Yb in place of Al at the 180° domain wall on (10-10) in wurtzite AlN, the zigzag inversion boundary IDB*, charge 0, one defect per 93 Å² of wall; r2SCAN+rVV10; shortest Yb bond length at the most stable site at the domain wall 2.11 Å; QB(Yb), lowest-energy site at the wall 1.92 e; shortest Yb bond length in the preferred domain 2.12 Å; AIM charge of Yb (Bader partitioning) in the domain of lowest energy 1.90 e